{"compound": "amorphous multicomponent oxide with In, Ga and Zn cations in a mole ratio of 2:3:1", "system": "O atom (bonded to 2 In and 1 Zn at 1.96 to 2.08 Å), no defects, quench #7", "method": "r²SCAN", "remark": "such values missed their lab check; a learned potential made the glass", "¹⁷O NMR quadrupolar coupling parameter C_Q [MHz]": 4.80, "asymmetry parameter η of the electric field gradient tensor": 0.53}
{"compound": "Ga-Zn-O in the amorphous phase (Ga:Zn at. ratio 1:2)", "system": "O atom (bonded to 4 Zn; 2.84 Å from the defect) at an O vacancy (charge +2; the missing O was bonded to 2 Ga and 2 Zn; nearest metals Zn at 2.1 Å, Ga at 2.5 Å, Ga at 2.6 Å, Ga at 2.6 Å and Zn at 2.7 Å)", "method": "r²SCAN", "remark": "such values missed their lab check; a learned potential made the glass", "¹⁷O NMR quadrupolar coupling parameter C_Q [MHz]": 2.57, "asymmetry parameter η of the electric field gradient tensor": 0.73}
{"compound": "Ga-Zn-O in the amorphous phase (Ga:Zn at. ratio 1:1)", "system": "O atom (bonded to 3 Ga; 3.18 Å from the defect) at an O vacancy (charge 0; the missing O was bonded to 2 Ga and 1 Zn; nearest metals Ga at 1.5 Å, Ga at 1.7 Å, Zn at 2.5 Å, Ga at 3.5 Å and Ga at 3.8 Å)", "method": "r²SCAN", "remark": "such values missed their lab check; a learned potential made the glass; the sign means little, as η is near 1", "¹⁷O NMR quadrupolar coupling parameter C_Q [MHz]": 3.46, "asymmetry parameter η of the electric field gradient tensor": 0.97}
{"compound": "amorphous multicomponent oxide with In, Ga and Zn cations in a mole ratio of 2:1:3", "system": "O atom (bonded to 2 In and 2 Zn; 3.16 Å from the defect) at interstitial H (charge -1; as a hydroxyl; nearest metals In at 2.3 Å, In at 2.5 Å, Zn at 2.5 Å, Zn at 2.6 Å and Zn at 2.7 Å)", "method": "LAK on r2SCAN geometries", "remark": "such values missed their lab check; a learned potential made the glass; metals trap two of the electrons, and in HSE06 such forms are almost never as stable as charge +1", "¹⁷O NMR quadrupolar coupling parameter C_Q [MHz]": -2.40}
{"compound": "Ga-Zn-O in the amorphous phase (Ga:Zn at. ratio 5:1)", "system": "O atom (bonded to 3 Ga; 3.60 Å from the defect) at an O vacancy with one H 2.1 Å away (charge -1; as H on metal; the missing O was bonded to 3 Ga; the metals nearest to the vacant site are Ga at 1.5 Å, Ga at 1.6 Å, Ga at 2.1 Å, Ga at 3.2 Å and Zn at 3.3 Å)", "method": "LAK on r2SCAN geometries", "remark": "such values missed their lab check; a learned potential made the glass; metals trap two of the electrons", "¹⁷O NMR quadrupolar coupling parameter C_Q [MHz]": 5.20}
{"compound": "amorphous multicomponent oxide with In, Ga and Zn cations in a mole ratio of 1:3:6", "system": "O atom (bonded to 1 Ga and 2 Zn at 1.87 to 1.96 Å), no defects, quench #7", "method": "HSE06 on r2SCAN geometries", "remark": "such values missed their lab check; a learned potential made the glass", "¹⁷O NMR quadrupolar coupling parameter C_Q [MHz]": 5.05}
{"compound": "low-density amorphous InGaZnO4 (4.75 g/cm³)", "system": "O atom (bonded to 2 In, 1 Ga and 1 Zn; 2.43 Å from the defect) at an O vacancy (charge +2; the missing O was bonded to 1 In, 1 Ga and 2 Zn; nearest metals Zn at 1.9 Å, Ga at 2.2 Å, In at 2.6 Å, Zn at 2.7 Å and Zn at 3.0 Å)", "method": "LAK on r2SCAN geometries", "remark": "such values missed their lab check; a learned potential made the glass; includes a lasting rearrangement of the glass", "¹⁷O NMR quadrupolar coupling parameter C_Q [MHz]": -1.01}
{"compound": "Ga-Zn-O in the amorphous phase (Ga:Zn at. ratio 2:1)", "system": "O atom (bonded to 2 Ga and 1 Zn at 1.86 to 1.97 Å), no defects, quench #3", "method": "r²SCAN", "remark": "such values missed their lab check; a learned potential made the glass", "¹⁷O NMR quadrupolar coupling parameter C_Q [MHz]": -4.73, "asymmetry parameter η of the electric field gradient tensor": 0.78}
{"compound": "amorphous multicomponent oxide with In, Ga and Zn cations in a mole ratio of 1:2:1", "system": "O atom (neighbours Ga at 1.81 Å (which has 4 O), Ga at 1.86 Å (4 O), In at 2.25 Å (4 O); 2.67 Å from the defect) at an O vacancy holding one H (charge -1; as H on metal; the missing O was bonded to 1 In, 1 Ga and 1 Zn; nearest metals Zn at 1.7 Å, Ga at 1.9 Å, In at 2.6 Å, Ga at 3.0 Å and Ga at 3.4 Å)", "method": "r²SCAN", "remark": "such values missed their lab check; a learned potential made the glass; it may ionize in a larger cell; metals trap two of the electrons, and in HSE06 such forms are almost never as stable as charge +1", "¹⁷O NMR quadrupolar coupling parameter C_Q [MHz]": 5.61, "asymmetry parameter η of the electric field gradient tensor": 0.60}
{"compound": "In-Zn-O in the amorphous phase (In:Zn at. ratio 1:3)", "system": "O atom (bonded to 3 In and 1 Zn; 3.05 Å from the defect) at an O vacancy (charge +2; the missing O was bonded to 4 Zn; nearest metals Zn at 1.5 Å, Zn at 1.9 Å, Zn at 2.8 Å, Zn at 2.9 Å and Zn at 3.0 Å)", "method": "r²SCAN", "remark": "such values missed their lab check; a learned potential made the glass; includes a lasting rearrangement of the glass", "¹⁷O NMR quadrupolar coupling parameter C_Q [MHz]": 3.17, "asymmetry parameter η of the electric field gradient tensor": 0.62}
{"compound": "amorphous In-Zn oxide (In:Zn = 1:1)", "system": "O atom (bonded to 1 In and 2 Zn at 1.87 to 2.03 Å), defect-free, quenched sample 5", "method": "HSE06 on r2SCAN geometries", "remark": "such values missed their lab check; a learned potential made the glass", "¹⁷O NMR quadrupolar coupling parameter C_Q [MHz]": 4.75}
{"compound": "amorphous In-Ga oxide (In:Ga = 1:1)", "system": "O atom (bonded to 2 In and 1 Ga; 3.55 Å from the defect) at an O vacancy holding one H (charge +1; as H on metal; the missing O was bonded to 1 In and 2 Ga; nearest metals Ga at 1.9 Å, In at 2.2 Å, Ga at 2.4 Å, Ga at 2.9 Å and Ga at 3.5 Å)", "method": "HSE06 on r2SCAN geometries", "remark": "such values missed their lab check; a learned potential made the glass", "¹⁷O NMR quadrupolar coupling parameter C_Q [MHz]": 4.49}
{"compound": "amorphous In-Zn oxide (In:Zn = 2:1)", "system": "O atom (bonded to 2 In and 2 Zn; 3.78 Å from the defect) at an O vacancy (charge +2; the missing O was bonded to 2 In and 1 Zn; nearest metals In at 2.4 Å, Zn at 2.6 Å, In at 2.8 Å, In at 3.0 Å and In at 3.1 Å)", "method": "r²SCAN", "remark": "such values missed their lab check; a learned potential made the glass", "¹⁷O NMR quadrupolar coupling parameter C_Q [MHz]": 2.21, "asymmetry parameter η of the electric field gradient tensor": 0.58}
{"compound": "amorphous In-Ga oxide (In:Ga = 1:2)", "system": "O atom (bonded to 1 In and 3 Ga; 3.13 Å from the defect) at an O vacancy (charge 0; the missing O was bonded to 3 In and 1 Ga; nearest metals Ga at 1.8 Å, In at 2.0 Å, In at 2.0 Å, In at 2.8 Å and In at 3.6 Å)", "method": "LAK on r2SCAN geometries", "remark": "such values missed their lab check; a learned potential made the glass; the sign means little, as η is near 1", "¹⁷O NMR quadrupolar coupling parameter C_Q [MHz]": 3.75}
{"compound": "amorphous In2O3 (a-In2O3)", "system": "O atom (bonded to 4 In; 3.06 Å from the defect) at an O vacancy holding two H (charge +2; as one H on metal and a hydroxyl; the missing O was bonded to 4 In; nearest metals In at 2.0 Å, In at 2.3 Å, In at 2.4 Å, In at 2.9 Å and In at 4.0 Å)", "method": "LAK on r2SCAN geometries", "remark": "such values missed their lab check; a learned potential made the glass; the sign means little, as η is near 1", "¹⁷O NMR quadrupolar coupling parameter C_Q [MHz]": -2.93}
{"compound": "amorphous multicomponent oxide with In, Ga and Zn cations in a mole ratio of 3:2:1", "system": "O atom (bonded to 3 In and 1 Ga; 3.53 Å from the defect) at interstitial H (charge -1; as a hydroxyl; nearest metals In at 2.5 Å, In at 2.6 Å, Ga at 2.6 Å, In at 2.6 Å and In at 2.8 Å)", "method": "LAK on r2SCAN geometries", "remark": "such values missed their lab check; a learned potential made the glass; it may ionize in a larger cell; metals trap two of the electrons, and in HSE06 such forms are almost never as stable as charge +1", "¹⁷O NMR quadrupolar coupling parameter C_Q [MHz]": 1.41}